DFT-PBEsol run on Sc3BiTe2 (scandium bismuth telluride) [Immm] finished: volume = 25 Å³ per atom
DFT-HSE06 run on Pd2BiTe (palladium bismuth telluride) [P-6m2] finished: volume = 22 Å³ per atom
DFT-PBEsol run on Hf3RhNi2Al3 [P-62m] finished: volume = 16 Å³ per atom
DFT-r2SCAN run on Ag2Sb2SeS5 [Cm], pressure: 6 GPa finished: volume = 21 Å³ per atom
MACE-MPA-0 (machine-learned potential) run on Pb2CdZnSe4 (lead cadmium zinc selenide) [Pmmm] finished: volume = 26 Å³ per atom
r2SCAN+D3(BJ)-ATM run on intermetallic MgLa4Ag2Zn [R-3m], +0.5% uniaxial deformation along [0001] finished: volume = 28 Å³ per atom
DFT (LDA) run on CrPd5P (chromium palladium phosphide) [P4/mmm] finished: volume = 14 Å³ per atom
DFT-HSE06 run on CuGaSi2O6 [R3], -1% biaxial strain in the (0001) plane finished: volume = 9 Å³ per atom
DFT-r2SCAN run on dimolybdenum carbide [Pnma] finished: volume = 12 Å³ per atom
DFT-HSE06 run on ZrNbNi12Sb2 (zirconium niobium nickel antimonide) [I4/mmm] finished: volume = 12 Å³ per atom
DFT-PBEsol run on intermetallic Ti8Mn3Ag [P4/mmm] finished: volume = 15 Å³ per atom
PET-MAD-S 1.6 (machine-learned potential) run on Hf5N4 (hafnium nitride) [R-3m] finished: volume = 13 Å³ per atom